amorphous In-Ga oxide (In:Ga = 2:1), O atom (bonded to 2 In and 2 Ga at 1.90 to 2.30 Å), defect-free, quenched sample 4 / LAK on r2SCAN geometries (remark: such values missed their lab check; a learned potential made the glass) / ¹⁷O NMR quadrupolar coupling parameter C_Q: 2.88 MHz
bare Ta(110), reaction AlMe2(OiPr) → AlMe(OiPr)* + Me* (dissociative adsorption), 1.23 nm² cell / RPBE//r2SCAN+rVV10 (remark: r2SCAN+rVV10 missed its lab check on barriers; a barrierless path may exist; a lower path may exist; the saddle may be that of another motion) / activation energy from the adsorbed state: 0.11 eV / ΔETS with reactants at infinite separation as reference: -1.14 eV / reverse reaction barrier: 0.58 eV
Cl on O's site in amorphous In-Ga-Zn oxide (In:Ga:Zn = 2:2:1) / DFT-HSE06 (remark: a learned potential made the glass; not checked against measurements; a lower hop is often missed; one hop doesn't show how mobile it is; the sites that gave a value needn't be typical) / site-to-site σ of the lowest single-hop barrier, Cl moving in charge state +1: 0.50 eV
hydroxylated (0001) surface of hexagonal La2O3 with 10.0 OH groups per nm², surface O atom (bonded to 2 La, and to Si of the adsorbate; 0.1 Å above the adsorbate-free surface's top heavy atom) beside reacted SiHCl3 (split into Cl2HSi (on O) and Cl (on La)), adsorbed at a surface density of 0.83 × 10¹⁴ per cm² / HSE06 ΔSCF on r2SCAN+rVV10 geometries (remark: its lab check passed, but had no case like this; one of several forms of this termination; the surface is metastable, as it has a lower form; other products may be lower; a little less sure, as it converged slowly) / O 1s core-level binding energy (CLBE, from the surface's pre-adsorption vacuum level, aligned to one measured peak): 534.46 eV